compound  symmetry  case  method  volumetric mass density [g cm⁻³]  cohesive energy E_c [eV atom⁻¹]  electronic density of states at the Fermi level N(E_F) [per eV per atom]
Al3Ge  Cmcm  spin polarization neglected  r2SCAN  3.36  3.58  0.334